Relaxed structures from a DFT study of the reaction Si2Cl6* → SiCl2SiCl3* + Cl* on Si-terminated TaSi2(10-12) precovered with 5.2 I per nm²

They can include metastable forms and reference structures, such as a clean host or a free molecule. Learned potentials proposed many of the starting structures, and made any amorphous part.

A slab (I8Si60Ta27), relaxed in rev-vdW-DF2 with the first 45 atoms held:
95
Lattice="14.3049 0 0 -4.6427 10.6756 0 0 0 27.5" pbc="T T F"
Si 10.787 1.638 6
Si 6.519 2.264 6.038
Si -0.298 5.197 6
Si 9.74 5.822 6.038
Si 2.923 8.755 6
Si -1.344 9.381 6.038
Si 13.721 0.529 6.488
Si 2.636 4.087 6.488
Si 5.857 7.646 6.488
Ta 8.317 0.564 6.88
Si 4.068 1.101 6.86
Ta 11.538 4.123 6.88
Si 7.289 4.66 6.86
Ta 0.454 7.681 6.88
Si 10.509 8.218 6.86
Ta 0.257 3.004 7.31
Ta 3.478 6.563 7.31
Ta 6.698 10.121 7.31
Ta 1.67 0.107 7.74
Ta 4.891 3.665 7.74
Ta 8.112 7.224 7.74
Si 9.069 3.049 7.759
Si -2.015 6.607 7.759
Si 1.205 10.166 7.759
Si 12.182 1.921 8.132
Si 1.098 5.48 8.132
Si 4.319 9.038 8.132
Si 6.761 2.045 8.581
Si 2.493 2.671 8.62
Si 9.981 5.604 8.581
Si 5.714 6.229 8.62
Si -1.103 9.162 8.581
Si 8.935 9.788 8.62
Si 9.695 0.936 9.069
Si -1.389 4.494 9.069
Si 1.831 8.053 9.069
Si 0.042 1.508 9.442
Si 3.263 5.067 9.442
Si 6.483 8.625 9.442
Ta 4.291 0.971 9.461
Ta 7.512 4.53 9.461
Ta 10.733 8.088 9.461
Ta 10.536 3.411 9.891
Ta -0.548 6.97 9.891
Ta 2.672 10.528 9.891
Ta 11.954 0.525 10.279
Si 5.06 3.445 10.317
Ta 0.865 4.074 10.272
Si 8.275 7.003 10.32
Ta 4.092 7.646 10.277
Si -2.806 10.565 10.317
Si 8.183 2.324 10.697
Si 11.4 5.881 10.699
Si 0.322 9.435 10.7
Si 12.778 3.085 11.138
Si 1.692 6.636 11.132
Si 4.917 10.204 11.137
Si 2.661 2.444 11.241
Si 5.88 6 11.239
Si 9.101 9.558 11.243
Si 5.694 1.344 11.741
Si 8.91 4.902 11.747
Si -2.185 8.464 11.743
Ta 0.252 1.419 11.976
Ta 3.479 4.972 11.981
Ta 6.694 8.535 11.974
Si 10.42 1.873 12.174
Si -0.654 5.439 12.175
Si 2.574 8.991 12.186
Ta 3.319 0.243 12.417
Ta 6.543 3.797 12.416
Ta 9.757 7.357 12.422
Ta 7.96 0.834 12.82
Ta 11.178 4.389 12.823
Ta 0.076 7.968 12.846
Si 12.193 0.347 12.905
Si 1.086 3.861 12.908
Si 4.358 7.468 12.901
Si 4.197 2.791 13.114
Si 7.396 6.352 13.124
Si -3.68 9.92 13.124
Si 8.852 3.137 13.508
Si 1.901 6.306 13.538
Si -2.236 6.684 13.509
Si 0.994 10.266 13.508
Si 13.037 2.754 13.718
Si 5.225 9.919 13.716
I 3.137 1.539 15.119
I 6.324 5.082 15.126
I 9.558 8.664 15.108
I 6.903 0.52 15.546
I 10.108 4.064 15.546
I -1.004 7.644 15.574
I -0.76 2.196 16.163
I 5.693 9.327 16.16
